- 4H-SiC (P63mc) doped with 3.8×10²⁰ cm⁻³ Al (0.781% of the Si sublattice), r2SCAN cell dimensions of the dopant-free crystal, periodic neutral dopants, h site 4-fold coordinated by C, local point group 3m, spin-orbit effects excluded: LAK on r2SCAN geometries (remark: not checked against measurements; another form is close in energy, and other methods may prefer it) Fermi energy measured down from the top of the valence band in the dopant-free host with as many holes and a uniform neutralizing background 0.087 eV
- reaction Si(OH)(CH3)3 + H3PO4 → Si(CH3)3(OP(O)(OH)2) + H2O in aqueous solution, purely implicit solvation in pure water, undissociated molecules at 1 M: ωB97M-V/C-PCM//B3LYP-D4 (remark: checked against only a few measurements) Gibbs free energy of reaction at 25 °C -7.2 kJ mol⁻¹
- gas-phase reaction FeCpH(CO)2 → FeCpH(CO) + CO: a collision-limit estimate on CCSD(T)//PBE0-D3(BJ) (remark: not checked against measurements; a large T1 diagnostic) log10(k∞,max/s⁻¹) at 200 °C -3.3, log10(k∞,max/s⁻¹) at 300 °C 0.6, log10(k∞,max/s⁻¹) at 400 °C 3.4
- BN (space group F-43m), Be on B's site, in the growth that favours it most, with chemical potentials relative to the elements of -1.33 eV for Be and -1.6 eV for B: r2SCAN with HSE06 band edges (remark: not checked against measurements) defect formation energy at the valence band maximum (q = 0) 2.50 eV, defect formation energy at the valence band maximum (q = -1) 3.12 eV, formation energy ΔE_f with the Fermi level at the center of the bandgap 0.23 eV
- TiCl4 adsorbed on Si-terminated TiSi2(111) (Strukturbericht C54): optB88-vdW//rev-vdW-DF2 (remark: the same calculation in rev-vdW-DF2 missed its lab check on binding energies) harmonic Gibbs free energy of adsorption at 10 Pa and 200 °C 0.46 eV, harmonic Gibbs free energy of adsorption at 10 Pa and 300 °C 0.70 eV, harmonic Gibbs free energy of adsorption at 10 Pa and 400 °C 0.95 eV
- gaseous BH3(NMe3), name: trihydrido(trimethylamine)boron: r2SCAN-D4//ωB97X-D3(BJ) (remark: not checked against measurements) VIE 9.94 eV, IP_ad 8.54 eV
- the reaction RhCl2* → RhCl* + Cl* on Rh(111) precovered with 15.9 Si per nm², 1.01 nm² cell: RPBE//rev-vdW-DF2 reverse activation barrier from the separately adsorbed products 0.36 eV, change in transition-state energy from the clean surface, with both energies relative to the gas -1.02 eV
- clean Si(001) 2×1, reaction H2Se(g) → SeH* + H* (dissociative adsorption) at the two atoms of one dimer (bare Si and bare Si), 2.36 nm² supercell: r2SCAN+rVV10 zero-point vibrational contribution to the energy of reaction, with the separated reactants as the zero of energy and the product as the final state 0.08 eV
- InMe3 adsorbed on aminated monoclinic HfO2(001), with 3.8 bridging NH2 and 3.8 bridging OH per nm², non-dissociative adsorption, θ = 0.95 nm⁻²: ωB97M-V//r2SCAN+rVV10 (remark: not checked against measurements; the surface is metastable, as it has a lower form) adsorption energy E_ads (negative = exothermic) -1.22 eV
- aqueous reaction H2O + [SiF3(OB(OH)3)]⁻ → [B(OH)4]⁻ + SiF3(OH), purely implicit solvation in pure water, undissociated molecules at 1 M: r2SCAN-D4/SMD//B3LYP-D4 (remark: checked against only a few measurements) Gibbs free energy of reaction at 25 °C 26.8 kJ mol⁻¹
- OH/H-terminated Ge(100)-(2×1) (one of each per dimer, all OH on the same side of the dimer row), band of the rock of CH3 bonded to N (the lower in wavenumber of 2 such; 3 modes per cell) at the reacting site after the step O-H* + Hf(NEtMe)4 → O-Hf(NEtMe)3* + HNEtMe, 1.3 nm² surface cell: r2SCAN+rVV10 (remark: the product may have lower forms) harmonic vibrational frequency (intensity-weighted average) 1125 cm⁻¹, harmonic band position after H → D exchange 901 cm⁻¹
- atomic N coadsorbed with 5.3 preadsorbed CN per nm² on Mo(110), supercell area of 1.12 nm²: r2SCAN+rVV10//rev-vdW-DF2 (remark: the same calculation in rev-vdW-DF2 missed its lab check on clean surfaces; the layer rearranges into a higher form than its reference, and a lower one may exist) formation energy w.r.t. NH3(g) + H2(g) -0.48 eV, change in adsorption energy relative to the clean surface (positive = weaker binding) 0.48 eV
- anatase TiO2 with 5 Ge for Ti in 8 formula units, one quasi-random cell, stress-free, space group P2, the ideal anatase cell's axes a ≤ b, single domain at 0 K and fixed strain: r2SCAN+rVV10 with PBEsol's Born charges and ε∞ (remark: this method missed its lab check) dielectric constant along b between fields of ±1 MV/cm 18.3, induced polarization along b at 1 MV/cm (stiffer sense) 1.53 μC/cm², energy-storage density W at E = 1 MV/cm (E ∥ b, stiffer polarity) 0.76 J/cm³, induced polarisation along the b axis at 1 MV/cm (softer polarity) 1.53 μC/cm², ESD at 1 MV/cm along b (softer bias polarity) 0.77 J/cm³
- reaction CuBr2(g) + e⁻ → CuBr(g) + Br⁻(g): ωB97M-V//ωB97X-D3(BJ) (remark: not checked against measurements; the double hybrid and the other functionals disagree) thermodynamic energy threshold E_thr at 0 K -1.26 eV
- gaseous Mo(OH)2, name: dihydroxomolybdenum: ωB97M-V//ωB97X-D3(BJ) Mo 5s character of the excess-electron orbital in the relaxed anion 71 %, Mo 4d character of the excess-electron orbital in the relaxed anion 22 %, weight of the relaxed anion's excess-electron orbital outside the span of the occupied free-atom shells 4 %, rms radius of the anion orbital holding the extra electron after geometry relaxation 2.4 Å
- single gas-phase pair of neutral H and N atoms, lowest unrestricted SCF solution located: scalar-relativistic r2SCAN expectation value of S² at a separation of 0.25 Å 2.01, expectation value of S² at a separation of 0.3 Å 2.01, expectation value of S² at a separation of 0.35 Å 2.01, expectation value of S² at a separation of 0.4 Å 2.01, expectation value of S² at a separation of 0.45 Å 2.01, expectation value of S² at a separation of 0.5 Å 2.01
- 4H-SiC, Ga substitutional on Si (Ga_Si), 4H polytype, charge -1, on the Si site with 4 C at 1.89 to 1.90 Å, atom: C with 3 Si at 1.84 to 1.85 Å and 1 Ga at 2.00 Å, 2.0 Å from the defect: r2SCAN ΔSCF (remark: such values missed their lab check) carbon 1s core-electron binding energy minus its value at the same site in the defect-free lattice -0.94 eV, C 1s BE shift referenced to the mean over C sites in the pristine host -0.91 eV, initial-state C 1s binding-energy shift with respect to the corresponding site in the pristine crystal -0.87 eV, final-state contribution to the C 1s core-level shift relative to the same site in the perfect crystal -0.07 eV
- gas-phase adduct of MoO2Cl2 with H2O2 preceding protonolysis to MoO2(OOH)Cl and HCl, multiplicity = 1: ωB97M-V//ωB97X-D3(BJ) (remark: not checked against measurements) enthalpy change from the free reactants at 298 K -36.0 kJ mol⁻¹
- substitutional Mg at a site 2.1 Å below the Ru(0001) surface: rev-vdW-DF2 (remark: this method missed its lab check on pure metals) formation energy of substitutional Mg on the Ru site (referenced to the elemental solids) 0.55 eV, energy change on moving the impurity to this site from an equivalent site 4.2 Å below the surface -0.11 eV
- aqueous-phase reaction between HF and Si(OH)3(OBF(OH)) producing BF2(OH) and Si(OH)4, purely implicit solvation in pure water, undissociated molecules at 1 M: DLPNO-CCSD(T)/CBS//B3LYP-D4 plus ωB97M-V/SMD solvation (remark: ωB97M-V favors borates' fluorination far too much, to judge by measurements; the continuum hydrates HF too weakly) Gibbs free energy of reaction at 25 °C -16.7 kJ mol⁻¹
- HfZrO4 (space group Pc), Ti on Hf's site next to interstitial H, an ordered alloy, in its lowest form at each charge: DFT-r2SCAN (remark: not checked against measurements) ε(+/0) − E_v 2.94 eV, pressure coefficient of the (+1/0) transition level relative to the valence band maximum 18 meV/GPa, pressure coefficient of the depth of the (+1/0) charge transition level below the conduction band edge -5 meV/GPa
- layer-ordered yttrium-substituted HfO2 in the polar oIII phase (Pca2_1, 12.5 cat.% dopant filling consecutive cation planes in turn normal to a, compensated by V_O on 3.12% of the O sublattice), homogeneous switching, Pca2_1 → Pbcm → Pca2_1 with O crossing the cation planes, stress-free Hf28Y4O62 cell: DFT-r2SCAN (remark: not checked against measurements) energy of the switched state referenced to the as-built state, dopants staying on the same sites 36.4 meV per formula unit, spontaneous polarization P_s (half the switched charge along c) 68.7 μC/cm²
- layered hexagonal (held flat) AlN with Lu on 8.33% of the cation sites, clamped to the wurtzite phase's (0001) plane at 0% biaxial strain, one quasi-random Al44Lu4N48 cell: HSE06 on r2SCAN+rVV10 geometries (remark: this method missed its lab check) calculated electronic band gap (counting any defect levels) 4.04 eV
- amorphous Al2O3 on an amorphous SiO2 substrate, Si atom (bonded to 4 O at 1.59 to 1.65 Å; 3.5 Å from the defect's centre; 2.2 Å into the amorphous SiO2 from the interface) at an O vacancy (charge 0; 1.2 Å into the amorphous Al2O3 from the interface) in a stack: PBEsol ΔSCF on HSE06 geometries (remark: atoms' shifts narrowly missed their lab check; one small model of the interface; the frozen core made Si's shifts 12% too large in test molecules) ΔBE(Si 2p) vs. the interior mean of defect-free amorphous SiO2 -0.52 eV, Si 2p ΔBE (initial-state part, ref. mean BE inside a-SiO2 without the defect) -0.30 eV, final-state shift ΔE_FS(Si 2p) vs. the mean line inside a-SiO2 without the defect -0.22 eV
- NaNbO3 with the perovskite structure, fully relaxed, space group R3c, pseudocubic a ≤ b ≤ c, single-domain response at constant strain, 0 K: DFT-PBEsol (remark: the same calculation in r2SCAN+rVV10 missed its lab check; functionals give different space groups; the cell is polar, so this may be a frozen ferroelectric's response) lowest principal value of the static dielectric constant κ 36.9, intermediate principal value of the static permittivity tensor 59.9, maximum principal static relative permittivity 60.0
- Al2O3/Si(001) interface, Si atom (bonded to 2 O at 1.59 to 1.73 Å and 2 Si at 2.39 to 2.42 Å; 0.3 Å into the Si from the interface) in a stack: PBEsol ΔSCF on HSE06 geometries (remark: atoms' shifts narrowly missed their lab check; one small model of the interface; the frozen core made Si's shifts 12% too large in test molecules) Si 2p core-level shift with respect to the mean binding energy in the silicon interior 1.59 eV, Si 2p binding-energy shift in the initial-state approximation, referenced to the mean line inside the silicon 1.01 eV, final-state screening component of the Si 2p XPS shift from the mean line in the bulk-like region of the Si 0.58 eV
- reaction Br2 + InCl2(NH2)(H2O) → NH2Br + InBrCl2(H2O) in aqueous solution, purely implicit solvation in pure water, undissociated molecules at 1 M: DLPNO-CCSD(T)/CBS//B3LYP-D4 plus ωB97M-V/SMD solvation (remark: checked against only a few measurements) Gibbs free energy of reaction at 25 °C -2.0 kJ mol⁻¹
- vapor-phase conversion of AlH(CH3)2 and NH2 into Al(CH3)2 and NH3 by an abstraction mechanism: transition-state theory with Eckart tunneling on ωB97M-V//ωB97X-D3(BJ) (remark: in ωB97M-V at 300 °C it's limited by collisions, so only an upper bound; overstated, as the saddle lies below the reactants) log10 of the high-pressure-limit rate constant (cm³ molecule⁻¹ s⁻¹) at 100 °C -9.2, log10 of the high-pressure-limit rate constant (cm³ molecule⁻¹ s⁻¹) at 200 °C -9.2, log10 of the high-pressure-limit rate constant (cm³ molecule⁻¹ s⁻¹) at 300 °C -9.1, log10 of the high-pressure-limit rate constant (cm³ molecule⁻¹ s⁻¹) at 400 °C -9.1
- single gas-phase pair of neutral Rh and Ta atoms, energies in the center-of-mass system, classical scattering by the repulsive branch of the lowest state identified: scalar-relativistic PBE0 (remark: not checked against measurements) momentum-transport cross section for collisions at 100 eV 4.70 Å², momentum-transport cross section for collisions at 300 eV 3.21 Å², momentum-transport cross section for collisions at 1000 eV 1.93 Å², momentum-transport cross section for collisions at 3000 eV 1.09 Å²
- amorphous form of InGaZnO4, O atom (bonded to 3 In and 1 Ga; 3.38 Å from the defect) at an O vacancy holding one H (charge -1; as H on metal; the missing O was bonded to 2 Ga and 1 Zn; nearest metals In at 2.0 Å, In at 2.1 Å, In at 2.4 Å, Ga at 2.8 Å and Ga at 3.5 Å): HSE06 on r2SCAN geometries (remark: such values missed their lab check; a learned potential made the glass; it may ionize in a larger cell; metals trap two of the electrons, and in HSE06 such forms are almost never as stable as charge +1) electric quadrupole coupling constant C_Q of the O-17 nucleus -2.45 MHz
- luzonite Ga3AlAs4 (space group P-43m), Zn on Al's site, an ordered alloy, in the growth that favours it most, with chemical potentials relative to the elements of -0.22 eV for Zn and -1.03 eV for Al: r2SCAN with HSE06 band edges (remark: not checked against measurements) defect formation energy at the valence band maximum (q = -1) 0.68 eV, formation energy ΔE_f with the Fermi level at the center of the bandgap -0.16 eV
- gaseous MoCl3(OMe)⁺, doublet, cation of: trichloro(methoxo)molybdenum: ωB97X-D3(BJ) ZPVE 1.262 eV